chalcopyrite CdSnAs₂ [I4̄2d], elements: As and Cd | r2SCAN+rVV10 | lowest As–Cd antisite pair formation energy 2.53 eV